Computed values

dissociation of gaseous RuH(CO)2 into RuH(CO) and CO by r2SCAN-D4//ωB97X-D3(BJ) (remark: not checked against measurements) → bond dissociation energy at 0 K 1.89 eV